Relaxed structures from a DFT study of these cases:
- an O vacancy with added 2 H near the interface of orthorhombic Hf0.5Zr0.5O2(100) on amorphous SiO2
- an O vacancy near the interface of orthorhombic Hf0.5Zr0.5O2(100) on amorphous SiO2

They can include metastable forms and reference structures, such as a clean host or a free molecule. Learned potentials proposed many of the starting structures, and made any amorphous part.

A periodic cell (H2Hf25O173Si37Zr25, charge +2), relaxed in HSE06:
262
Lattice="11.3069 0 0 0.0483 11.343 0 0 0 25.8547" pbc="T T T"
O 9.677 7.97 0.008
O 2.871 5.996 0.145
O 11.18 10.257 0.053
O 6.736 1.055 0.191
O 4.951 7.644 0.219
O 9.299 1.878 0.29
O 0.33 6.765 0.316
O 7.26 8.839 0.261
O 4.884 4.112 0.435
O 2.435 10.908 0.373
Zr 2.412 1.818 0.946
Zr 9.11 4.106 0.937
Hf 1.084 4.957 0.924
Hf 3.543 9.268 1.01
Zr 11.281 8.583 1.18
Zr 4.636 5.841 1.27
Zr 6.819 10.675 1.276
Hf 10.45 0.593 1.432
Hf 5.911 2.762 1.373
Hf 8.218 7.38 1.387
O 4.235 1.597 1.802
O 10.906 3.701 1.847
O 8.778 10.736 1.766
O 6.575 6.189 1.877
O 1.847 8.447 1.883
O 7.686 3.315 2.445
O 5.311 10.085 2.412
O 0.914 1.081 2.47
O 2.017 3.39 2.459
O 9.896 7.919 2.55
O 8.882 5.595 2.58
O 4.15 7.908 2.639
O 3.218 5.573 2.655
O 11.022 10.215 2.688
O 6.47 1.012 2.773
O 0.708 6.141 2.938
O 5.295 4.003 3.042
O 7.479 8.676 2.962
O 2.999 10.744 3.05
O 9.784 1.617 3.119
Zr 4.573 0.493 3.6
Zr 0.253 2.835 3.6
Zr 7.047 5.097 3.635
Zr 2.417 7.312 3.579
Zr 9.252 9.689 3.696
Hf 5.636 8.582 3.939
Hf 7.943 1.804 4.025
Hf 3.427 4.06 4.006
Hf 10.297 6.292 3.985
Hf 1.238 10.876 3.971
O 3.51 1.972 4.497
O 10.35 4.239 4.533
O 5.821 6.521 4.482
O 1.26 8.786 4.503
O 8.106 11.095 4.551
O 0.51 1.272 5.046
O 9.579 8.085 5.042
O 5.067 10.337 5.035
O 7.3 3.552 5.081
O 2.756 5.804 5.112
O 1.679 3.534 5.233
O 8.467 5.817 5.195
O 3.949 8.072 5.254
O 10.705 10.371 5.267
O 6.212 1.29 5.401
O 0.172 6.524 5.716
O 6.968 8.817 5.653
O 2.462 11.074 5.734
O 9.176 2.022 5.774
O 4.681 4.248 5.752
Zr 0.096 8.622 6.226
Zr 2.304 1.777 6.263
Zr 9.112 4.077 6.261
Zr 4.576 6.331 6.253
Zr 6.859 10.86 6.27
Hf 8.13 7.417 6.534
Hf 10.361 0.618 6.598
Hf 1.346 5.126 6.611
Hf 3.65 9.659 6.589
Hf 5.853 2.873 6.685
O 6.437 6.23 7.103
O 1.933 8.536 7.128
O 4.12 1.775 7.226
O 10.931 3.969 7.184
O 8.669 10.84 7.208
O 0.805 1.13 7.627
O 9.899 7.968 7.628
O 3.131 5.634 7.679
O 5.401 10.232 7.662
O 7.626 3.45 7.756
O 8.811 5.702 7.803
O 11.056 10.198 7.803
O 1.948 3.378 7.916
O 4.277 7.965 7.861
O 6.495 1.183 8.07
O 0.783 6.262 8.337
O 7.53 8.55 8.281
O 3.06 10.818 8.378
O 9.742 1.729 8.463
O 5.253 3.992 8.526
Zr 9.263 9.661 8.807
Zr 0.132 2.865 8.943
Zr 7.013 5.277 8.864
Zr 2.499 7.438 8.857
Zr 4.71 0.614 8.963
Hf 1.208 10.85 9.139
Hf 3.32 4.04 9.239
Hf 10.246 6.403 9.159
Hf 5.719 8.719 9.254
Hf 7.905 1.99 9.366
O 1.219 8.803 9.645
O 5.738 6.621 9.693
O 10.316 4.356 9.821
H 8.232 11.31 9.776
O 3.551 1.972 9.981
O 0.602 1.222 10.172
O 2.812 5.813 10.248
O 9.654 8.136 10.203
H 5.398 4.083 10.333
O 10.626 10.415 10.322
O 5.184 10.471 10.279
O 7.303 3.735 10.448
O 8.446 5.98 10.374
O 3.914 8.226 10.53
O 1.642 3.559 10.603
O 6.323 1.406 10.787
O 7.129 9.024 10.834
O 0.055 6.56 10.99
O 9.192 2.208 11.128
O 4.779 4.216 11.078
O 2.26 10.88 11.135
Zr 4.488 6.491 11.436
Zr 0.135 8.674 11.423
Zr 2.233 1.585 11.525
Zr 9.076 4.293 11.493
Hf 10.175 0.489 11.686
Hf 8.269 7.586 11.785
Zr 6.693 10.885 11.782
Hf 1.283 5.291 11.853
O 6.414 6.443 12.134
Hf 6.034 2.931 12.338
O 1.83 8.239 12.256
Hf 3.325 9.529 12.317
O 8.514 11.153 12.343
O 10.917 4.008 12.498
O 0.38 1.525 12.679
O 3.074 5.837 12.814
O 9.903 8.213 12.85
O 10.99 10.345 12.939
O 3.549 1.052 12.958
O 8.807 5.843 12.956
O 5.135 10.39 13.144
O 4.645 7.793 13.153
O 6.149 1.203 13.342
O 1.962 3.345 13.272
O 7.54 3.834 13.312
Si 0.35 2.938 13.45
O 7.282 8.424 13.414
Si 6.151 7.321 13.539
O 4.595 3.45 13.611
O 0.868 5.871 13.76
Si 4.77 0.486 13.882
Si 10.349 9.285 14.016
Si 7.891 5.23 14.171
O 2.673 9.909 14.153
Si 2.339 6.167 14.315
Si 3.213 3.553 14.418
O 6.579 6.138 14.595
O 0.319 8.711 14.792
O 11.075 2.752 14.885
O 9.205 9.601 15.106
O 2.971 4.948 15.174
O 2.578 7.499 15.164
Si 1.872 8.964 15.183
O 4.672 0.632 15.49
O 2.869 2.393 15.482
O 8.766 5.051 15.493
O 0.368 0.339 15.973
Si 11.075 1.813 16.209
Si 4.061 1.84 16.429
O 9.541 7.394 16.48
O 9.518 1.634 16.58
O 5.058 3.126 16.556
Si 9.211 8.978 16.631
O 1.773 9.59 16.682
Si 9.444 5.812 16.773
O 10.835 5.059 17.104
Si 0.544 10.542 17.148
O 0.562 2.668 17.318
O 7.489 3.063 17.349
O 7.782 9.174 17.41
O 10.445 9.739 17.364
Si 6.031 3.565 17.782
O 3.605 1.432 17.921
Si 8.716 2.182 17.871
Si 11.104 3.832 18.147
O 8.618 5.576 18.115
O 6.084 5.143 18.157
O 0.789 0.024 18.504
O 8.147 0.927 18.688
O 9.75 3.115 18.706
Si 7.076 8.927 18.887
Si 7.32 5.814 19.01
O 5.535 2.732 19.068
O 5.466 9.075 19.183
O 7.3 7.388 19.267
Si 4.216 1.856 19.385
O 0.698 4.312 19.364
O 1.3 6.887 19.688
O 7.806 9.954 19.894
Si 8.473 0.049 19.999
O 0.597 9.365 20.016
Si 0.331 10.938 19.983
O 4.659 0.527 20.155
O 10.087 11.21 20.161
O 3.278 2.67 20.433
O 7.455 5.074 20.429
Si 1.178 5.433 20.388
O 3.101 8.71 20.429
Si 1.563 8.226 20.561
Si 4.704 8.794 20.61
O 2.637 5.109 20.965
O 1.032 0.407 21.14
O 5.083 4.349 21.245
O 7.981 0.876 21.27
O 5.219 7.444 21.349
Si 3.568 3.913 21.463
Si 4.685 0.153 21.733
Si 6.591 4.613 21.709
O 0.176 5.528 21.66
O 5.081 9.933 21.703
O 1.048 7.953 22.081
O 7.239 3.254 22.268
O 3.274 0.392 22.427
Si 7.239 1.658 22.429
O 5.745 1.062 22.544
Si 1.701 0.625 22.573
O 6.511 5.765 22.849
Si 0.441 6.633 22.816
Si 5.482 7.016 22.886
O 3.363 3.668 23.059
O 1.397 2.1 23.171
O 4.102 6.681 23.651
O 10.395 6.764 23.685
O 6.186 8.213 23.748
O 1.212 10.901 23.684
O 8.072 1.387 23.798
O 1.606 6.224 23.847
Si 2.501 2.83 24.138
Si 2.83 6.929 24.642
O 3.305 1.729 24.993
O 2.665 8.455 25.16
Si 5.889 8.671 25.243
Si 7.919 1.892 25.292
Si 10.184 6.43 25.265
Si 1.125 11.088 25.263
O 1.858 3.558 25.501
O 10.674 4.782 25.529
O 5.213 10.091 25.642
O 7.431 3.39 25.668
O 0.583 1.207 25.802
O 8.639 5.882 25.826

A periodic cell (H2Hf25O173Si37Zr25, charge +2), relaxed in HSE06:
262
Lattice="11.3069 0 0 0.0483 11.343 0 0 0 25.8547" pbc="T T T"
O 9.688 7.976 0.013
O 11.201 10.257 0.054
O 6.752 1.054 0.178
O 2.877 5.999 0.152
O 4.956 7.648 0.222
O 9.316 1.874 0.285
O 0.339 6.767 0.319
O 7.269 8.839 0.259
O 4.898 4.114 0.422
O 2.455 10.915 0.381
Zr 2.432 1.823 0.943
Zr 9.122 4.108 0.935
Hf 1.093 4.958 0.922
Hf 3.558 9.273 1.024
Zr 11.298 8.585 1.182
Zr 4.652 5.839 1.266
Zr 6.839 10.681 1.274
Hf 10.472 0.592 1.43
Hf 5.929 2.766 1.362
Hf 8.233 7.386 1.392
O 4.254 1.602 1.801
O 10.918 3.703 1.845
O 8.798 10.734 1.764
O 6.59 6.192 1.871
O 1.861 8.452 1.892
O 7.704 3.318 2.435
O 2.032 3.399 2.448
O 5.338 10.095 2.425
O 0.938 1.085 2.47
O 8.896 5.601 2.583
O 4.167 7.92 2.647
O 9.917 7.922 2.554
O 3.241 5.582 2.659
O 11.044 10.219 2.69
O 6.497 1.017 2.751
O 0.726 6.139 2.938
O 5.313 4.009 3.026
O 7.498 8.675 2.968
O 9.807 1.618 3.113
O 3.028 10.745 3.063
Zr 4.61 0.504 3.607
Zr 0.272 2.841 3.594
Zr 7.063 5.104 3.631
Zr 2.434 7.315 3.584
Zr 9.274 9.688 3.701
Hf 5.656 8.588 3.948
Hf 7.967 1.806 4.01
Hf 3.443 4.066 3.999
Hf 10.317 6.293 3.991
Hf 1.265 10.877 3.975
O 3.521 1.976 4.491
O 10.362 4.237 4.527
O 5.848 6.531 4.48
O 1.279 8.789 4.508
O 8.12 11.097 4.55
O 0.533 1.281 5.048
O 9.591 8.084 5.044
O 7.32 3.551 5.066
O 2.778 5.809 5.117
O 5.081 10.341 5.054
O 1.693 3.547 5.227
O 8.487 5.815 5.205
O 6.207 1.286 5.343
O 3.964 8.076 5.258
O 10.728 10.371 5.263
O 4.697 4.251 5.721
O 0.2 6.522 5.715
O 6.977 8.822 5.667
O 9.197 2.021 5.761
O 2.472 11.079 5.754
Zr 0.108 8.614 6.224
Zr 2.316 1.799 6.257
Zr 9.142 4.08 6.261
Zr 4.592 6.337 6.257
Zr 6.877 10.88 6.27
Hf 8.124 7.407 6.548
Hf 10.393 0.624 6.589
Hf 5.879 2.878 6.635
Hf 1.398 5.135 6.634
Hf 3.665 9.659 6.59
O 6.441 6.221 7.102
O 1.949 8.546 7.13
O 4.151 1.729 7.205
O 10.969 3.993 7.187
O 8.703 10.839 7.188
O 0.848 1.131 7.629
O 9.902 7.955 7.619
O 7.645 3.436 7.71
O 3.172 5.67 7.699
O 5.407 10.25 7.704
O 8.79 5.686 7.824
O 11.071 10.196 7.799
O 2.025 3.396 7.927
O 4.309 7.992 7.864
O 6.549 1.144 7.972
O 0.797 6.275 8.336
O 7.525 8.581 8.285
O 9.792 1.757 8.414
O 5.267 3.96 8.424
O 3.09 10.784 8.429
Zr 9.271 9.657 8.785
Zr 4.716 0.634 8.889
Zr 0.22 2.879 8.923
Zr 6.94 5.233 8.887
Zr 2.529 7.458 8.857
Hf 10.258 6.369 9.13
Hf 1.213 10.832 9.146
Hf 7.967 1.996 9.261
Hf 3.449 4.056 9.337
Hf 5.715 8.758 9.286
O 1.204 8.785 9.648
H 8.26 0.008 9.74
O 5.739 6.649 9.681
O 10.34 4.324 9.822
O 3.51 1.942 9.979
O 0.573 1.211 10.161
O 9.651 8.101 10.181
O 2.767 5.857 10.253
O 10.613 10.386 10.325
O 7.351 3.722 10.396
O 8.462 5.929 10.371
O 6.128 1.67 10.493
O 3.942 8.281 10.527
O 5.398 10.596 10.457
O 1.633 3.551 10.612
H 5.922 0.784 10.831
O 7.164 8.878 10.836
O 11.329 6.545 11.011
O 9.151 2.162 11.107
O 4.699 4.34 11.064
O 2.189 10.851 11.132
Zr 4.462 6.468 11.419
Zr 0.13 8.658 11.416
Zr 2.181 1.573 11.505
Zr 9.084 4.235 11.47
Hf 10.119 0.457 11.672
Hf 8.332 7.46 11.725
Hf 1.267 5.273 11.848
O 6.421 6.474 12.145
Hf 5.91 3.095 12.153
Zr 6.747 10.324 12.225
O 1.817 8.254 12.275
Hf 3.247 9.598 12.423
O 8.466 11.12 12.399
O 10.891 3.978 12.499
O 0.318 1.495 12.662
O 3.038 5.857 12.824
O 9.854 8.203 12.844
O 10.953 10.322 12.947
O 3.412 0.89 12.962
O 6.021 1.177 12.986
O 8.817 5.809 12.962
O 4.618 7.807 13.149
O 1.921 3.301 13.269
O 7.412 3.883 13.274
O 7.184 8.561 13.35
Si 0.311 2.9 13.445
O 5.06 10.337 13.422
Si 6.119 7.355 13.519
O 4.523 3.348 13.59
Si 4.75 0.57 13.827
O 0.828 5.841 13.76
Si 10.305 9.265 14.017
Si 7.854 5.226 14.156
O 2.542 9.9 14.226
Si 2.296 6.149 14.317
Si 3.162 3.526 14.413
O 6.624 6.25 14.602
O 0.237 8.656 14.821
O 11.048 2.72 14.885
O 9.141 9.582 15.093
O 2.942 4.928 15.16
O 2.516 7.468 15.194
Si 1.782 8.916 15.238
O 4.785 0.81 15.427
O 2.831 2.388 15.506
O 8.706 5.021 15.493
O 0.317 0.312 15.991
Si 11.038 1.794 16.216
Si 4.078 1.91 16.422
O 9.483 7.378 16.456
O 9.475 1.636 16.572
O 5.001 3.244 16.582
Si 9.151 8.96 16.625
O 1.68 9.531 16.738
Si 9.401 5.796 16.76
O 10.797 5.043 17.074
Si 0.475 10.524 17.174
O 0.523 2.654 17.322
O 7.453 3.09 17.328
O 7.721 9.153 17.399
O 10.366 9.733 17.373
Si 6.013 3.623 17.793
O 3.655 1.431 17.905
Si 8.672 2.197 17.856
Si 11.067 3.83 18.136
O 8.609 5.586 18.127
O 6.08 5.193 18.188
O 0.733 0.018 18.518
O 8.102 0.944 18.673
O 9.708 3.122 18.695
Si 7.04 8.928 18.892
Si 7.326 5.836 19.043
O 5.544 2.767 19.073
O 5.429 9.048 19.176
O 7.321 7.409 19.313
Si 4.241 1.866 19.377
O 0.655 4.323 19.351
O 1.262 6.891 19.688
O 7.749 9.984 19.88
Si 8.426 0.071 19.988
O 0.553 9.366 20.038
Si 0.282 10.938 20.001
O 4.701 0.545 20.152
O 10.037 11.21 20.161
O 3.283 2.67 20.416
Si 1.152 5.432 20.381
O 3.068 8.71 20.42
O 7.46 5.077 20.452
Si 1.531 8.227 20.564
Si 4.67 8.786 20.608
O 2.618 5.103 20.936
O 0.98 0.414 21.154
O 5.068 4.375 21.237
O 7.946 0.909 21.253
Si 3.557 3.918 21.446
O 5.19 7.443 21.354
Si 4.681 0.157 21.727
Si 6.574 4.622 21.721
O 0.171 5.519 21.67
O 5.048 9.931 21.693
O 1.038 7.947 22.087
O 7.198 3.259 22.293
O 3.256 0.413 22.384
Si 7.219 1.663 22.44
Si 1.686 0.633 22.57
O 5.737 1.04 22.571
Si 0.438 6.627 22.823
O 6.498 5.777 22.857
Si 5.468 7.027 22.892
O 3.35 3.671 23.041
O 1.385 2.105 23.173
O 4.093 6.689 23.66
O 10.392 6.764 23.689
O 6.176 8.227 23.746
O 1.232 10.9 23.688
O 8.085 1.39 23.788
O 1.604 6.226 23.855
Si 2.5 2.833 24.131
Si 2.825 6.937 24.654
O 3.31 1.731 24.979
O 2.662 8.461 25.174
Si 5.895 8.676 25.247
Si 7.938 1.89 25.285
Si 10.191 6.434 25.27
Si 1.147 11.088 25.267
O 1.868 3.562 25.496
O 10.684 4.785 25.527
O 7.449 3.389 25.66
O 5.222 10.095 25.653
O 0.601 1.208 25.803
O 8.649 5.886 25.83

A periodic cell (H2Hf25O173Si37Zr25, charge +1, net moment 1 μB), relaxed in HSE06:
262
Lattice="11.3069 0 0 0.0483 11.343 0 0 0 25.8547" pbc="T T T"
O 9.678 7.954 0.009
O 11.181 10.237 0.045
O 2.875 5.982 0.14
O 6.734 1.04 0.193
O 4.95 7.63 0.227
O 9.299 1.864 0.286
O 0.339 6.756 0.311
O 7.261 8.829 0.262
O 4.882 4.103 0.429
O 2.432 10.897 0.375
Zr 9.112 4.094 0.945
Zr 2.402 1.804 0.958
Hf 1.089 4.954 0.953
Hf 3.542 9.265 1.04
Zr 11.28 8.57 1.185
Zr 4.633 5.825 1.285
Zr 6.818 10.663 1.288
Hf 10.447 0.579 1.435
Hf 5.901 2.751 1.377
Hf 8.216 7.363 1.389
O 4.227 1.583 1.799
O 10.908 3.68 1.845
O 8.775 10.725 1.759
O 6.579 6.168 1.868
O 1.844 8.433 1.884
O 7.679 3.296 2.443
O 5.306 10.064 2.414
O 0.912 1.06 2.464
O 2.011 3.368 2.462
O 9.893 7.903 2.549
O 3.193 5.555 2.644
O 8.886 5.578 2.571
O 4.143 7.89 2.647
O 11.017 10.2 2.679
O 6.453 0.999 2.775
O 0.702 6.125 2.928
O 5.285 4.001 3.028
O 7.475 8.659 2.956
O 2.995 10.718 3.035
O 9.777 1.598 3.114
Zr 4.565 0.47 3.611
Zr 0.245 2.811 3.612
Zr 7.052 5.077 3.637
Zr 2.409 7.307 3.6
Zr 9.249 9.674 3.702
Hf 7.935 1.781 4.036
Hf 3.42 4.043 4.005
Hf 10.3 6.277 3.994
Hf 5.638 8.565 3.951
Hf 1.232 10.85 3.977
O 3.507 1.955 4.489
O 10.351 4.219 4.524
O 5.817 6.503 4.464
O 1.25 8.774 4.509
O 8.083 11.071 4.533
O 0.51 1.25 5.04
O 9.579 8.07 5.036
O 5.055 10.318 5.034
O 7.289 3.533 5.075
O 2.754 5.786 5.103
O 1.676 3.517 5.228
O 8.473 5.784 5.174
O 3.942 8.051 5.248
O 10.691 10.361 5.246
O 6.215 1.27 5.418
O 4.662 4.216 5.745
O 0.171 6.508 5.712
O 6.964 8.797 5.659
O 2.462 11.062 5.726
O 9.171 1.998 5.764
Zr 2.296 1.764 6.268
Zr 9.108 4.045 6.264
Zr 4.575 6.305 6.25
Zr 0.05 8.635 6.274
Zr 6.864 10.839 6.293
Hf 8.143 7.378 6.526
Hf 10.35 0.579 6.622
Hf 1.342 5.117 6.609
Hf 3.633 9.639 6.587
Hf 5.841 2.854 6.7
O 6.432 6.131 7.051
O 1.928 8.513 7.12
O 4.109 1.75 7.231
O 10.939 3.956 7.167
O 8.664 10.828 7.176
O 0.801 1.136 7.622
O 9.88 7.941 7.624
O 3.136 5.62 7.671
O 5.383 10.207 7.664
O 7.614 3.43 7.751
O 8.826 5.655 7.779
O 4.287 7.946 7.847
O 11.056 10.204 7.778
O 1.953 3.371 7.916
O 6.467 1.179 8.106
O 0.794 6.249 8.329
O 7.471 8.297 8.266
O 3.045 10.796 8.379
O 9.732 1.756 8.452
O 5.247 3.979 8.529
Zr 7.011 5.28 8.841
Zr 2.507 7.428 8.846
Zr 0.126 2.861 8.933
Zr 9.002 9.677 8.941
Zr 4.689 0.573 8.98
Hf 10.248 6.42 9.126
Hf 1.156 10.828 9.117
Hf 3.325 4.029 9.238
Hf 5.734 8.721 9.228
Hf 7.899 1.991 9.384
O 1.25 8.79 9.646
O 5.719 6.6 9.683
O 10.325 4.362 9.811
H 8.3 0.073 9.876
O 3.567 1.969 9.983
O 0.595 1.219 10.159
O 2.822 5.805 10.246
O 9.699 8.101 10.22
O 8.446 5.986 10.345
O 5.194 10.45 10.33
O 7.3 3.744 10.445
H 5.414 4.093 10.353
O 10.672 10.385 10.36
O 3.926 8.222 10.515
O 1.649 3.553 10.607
O 7.331 9.13 10.694
O 6.353 1.398 10.847
O 0.085 6.552 10.974
O 9.204 2.241 11.132
O 4.791 4.222 11.095
O 2.281 10.895 11.134
Zr 4.493 6.494 11.422
Zr 0.146 8.672 11.409
Zr 2.23 1.579 11.511
Zr 9.089 4.306 11.465
Hf 10.17 0.489 11.662
Hf 8.315 7.608 11.729
Hf 1.296 5.291 11.846
Zr 6.724 10.868 11.831
O 6.44 6.539 12.097
O 1.847 8.254 12.264
Hf 3.335 9.542 12.295
Hf 6.036 2.935 12.357
O 8.521 11.21 12.406
O 10.917 4.029 12.499
O 0.379 1.54 12.662
O 3.086 5.852 12.816
O 8.828 5.882 12.93
O 9.907 8.232 12.853
O 3.549 1.105 12.968
O 10.993 10.375 12.955
O 4.64 7.835 13.131
O 5.119 10.426 13.163
O 1.954 3.369 13.281
O 7.506 3.906 13.32
O 7.239 8.602 13.264
O 6.149 1.231 13.399
Si 0.346 2.948 13.436
Si 6.17 7.442 13.477
O 4.596 3.481 13.633
O 0.872 5.901 13.751
Si 4.756 0.518 13.894
Si 10.353 9.31 14.01
Si 7.897 5.304 14.143
O 2.673 9.942 14.142
Si 2.342 6.195 14.304
Si 3.204 3.583 14.419
O 6.647 6.303 14.562
O 0.315 8.737 14.804
O 11.068 2.76 14.874
O 9.198 9.597 15.105
O 2.962 4.978 15.178
O 2.582 7.527 15.156
Si 1.877 8.994 15.165
O 4.641 0.649 15.508
O 2.855 2.431 15.497
O 8.748 5.093 15.482
O 0.364 0.355 15.972
Si 11.07 1.829 16.197
Si 4.043 1.864 16.435
O 9.552 7.408 16.505
O 9.514 1.651 16.579
O 5.054 3.14 16.573
Si 9.218 8.991 16.632
O 1.781 9.613 16.674
Si 9.436 5.825 16.769
O 10.823 5.062 17.098
Si 0.549 10.557 17.141
O 0.557 2.678 17.312
O 7.488 3.074 17.367
O 7.787 9.184 17.415
O 10.447 9.759 17.366
Si 6.027 3.572 17.795
O 3.587 1.459 17.931
Si 8.719 2.191 17.875
Si 11.103 3.841 18.142
O 8.612 5.577 18.112
O 6.078 5.151 18.172
O 0.793 0.035 18.504
O 8.155 0.932 18.691
O 9.753 3.122 18.713
Si 7.081 8.933 18.889
Si 7.321 5.82 19.015
O 5.533 2.736 19.082
O 5.471 9.074 19.186
O 7.311 7.395 19.272
Si 4.21 1.863 19.392
O 0.703 4.325 19.354
O 1.315 6.892 19.69
O 7.807 9.961 19.899
Si 8.479 0.054 20.002
O 0.611 9.372 20.01
Si 0.339 10.944 19.98
O 4.649 0.525 20.148
O 10.093 11.207 20.162
O 7.456 5.08 20.435
Si 1.185 5.437 20.387
O 3.108 8.713 20.444
O 3.28 2.671 20.452
Si 1.569 8.231 20.567
Si 4.713 8.795 20.617
O 2.642 5.108 20.967
O 1.034 0.412 21.142
O 7.989 0.882 21.272
O 5.085 4.351 21.261
O 5.229 7.447 21.354
Si 3.569 3.915 21.481
Si 4.685 0.157 21.729
Si 6.595 4.617 21.718
O 0.181 5.532 21.656
O 5.096 9.94 21.701
O 1.035 7.959 22.078
O 7.25 3.258 22.268
O 3.274 0.383 22.425
Si 7.241 1.662 22.431
O 5.743 1.076 22.528
Si 1.702 0.625 22.58
Si 0.443 6.633 22.819
O 6.52 5.771 22.854
Si 5.485 7.018 22.896
O 3.359 3.671 23.073
O 1.4 2.102 23.17
O 4.104 6.677 23.648
O 10.398 6.75 23.687
O 1.213 10.897 23.682
O 8.064 1.381 23.801
O 1.617 6.229 23.836
O 6.181 8.217 23.756
Si 2.498 2.826 24.154
Si 2.835 6.928 24.651
O 3.3 1.716 24.993
O 2.672 8.452 25.164
Si 7.915 1.881 25.299
Si 10.188 6.415 25.271
Si 5.884 8.663 25.257
Si 1.124 11.074 25.266
O 1.856 3.549 25.514
O 10.68 4.774 25.539
O 7.428 3.379 25.669
O 5.21 10.083 25.652
O 0.578 1.194 25.797
O 8.641 5.866 25.82
